CHCOH* → CCOH* + H* on Ru(10-15) by optB88-vdW//rev-vdW-DF2 (remark: not checked against measurements) -> reaction energy with each species adsorbed separately -0.49 eV